Computed values

r2SCAN with spin–orbit coupling predicts that tetragonal IrTaO4 in I41md, #109 has a valence-band spin splitting of 17 meV and a conduction-band spin splitting of 120 meV.